DFT results

## Rh at an Zr site in a-Zr41Si11N48, mean of the per-site values
r2SCAN results
remark: not checked against measurements; a learned potential made the glass; some hops don't start from their lowest state; only 2 sites gave a value; sites were chosen for an easy hop of the host's atom
binding energy with an adjacent zirconium vacancy, positive when binding is favorable: -1.23 eV
activation energy of the vacancy hop relative to that of Zr itself (difference in barriers minus vacancy binding): 0.19 eV